Computed values

At the r2SCAN level, tungsten at the Σ9 (221)[1-10] symmetric tilt grain boundary in fcc copper (ground-state solute position, one solute per 0.77 nm² of boundary) shows a closest W-Cu separation at the solute atom of 2.56 Å, a net Bader charge of the W solute of 0.59 e and a Voronoi volume of the W solute of 12.1 Å³.